First-principles data

When SnO2 (space group P42/mnm) with 1.04% of the O atoms replaced by I (5.7×10²⁰ cm⁻³) (neutral dopants repeated periodically, r2SCAN lattice constants of the undoped host, site symmetry m (Cs), SOC neglected) is calculated with TASK on r²SCAN geometries (remark: not checked against measurements; another form is close in energy, and other methods may prefer it), the shift of the valence band maximum on doping, referenced to the host atomic cores is -0.065 eV, the spectral weight retained by the valence band edge is 67 %, the percentage contribution of iodine to the valence band maximum (VBM) is 6.4 %, the CBM energy of the doped crystal relative to the pristine CBM, after alignment at the host cores is -0.016 eV, the spectral weight retained by the conduction band edge is 98 % and the percentage contribution of iodine to the conduction band minimum (CBM) is 1.1 %.